Simulation summary

| formula | symmetry | functional | shear elastic modulus [GPa] | Young's modulus of elasticity [GPa] |
|---|---|---|---|---|
| Y2InS (yttrium indium sulfide) | P6_3/mmc, No. 194 | r2SCAN | 40 | 102 |